First-principles data

Y2Ru3Ir in P63/mmc by r2SCAN meta-GGA => ε2^inter(3 eV) 19, ε2^inter(5 eV) 7.2
Ti6RhBi2 in P-62m by r2SCAN meta-GGA => principal component of the electric field gradient at the rhodium site 16.7 ×10²¹ V/m², asymmetry parameter of the electric field gradient at Rh 0.09, principal component of the electric field gradient at the bismuth site 13.4 ×10²¹ V/m², asymmetry parameter of the electric field gradient at Bi 0.25, size of the Bi NMR quadrupolar coupling CQ 137 MHz, highest Bi NQR frequency 22.7 MHz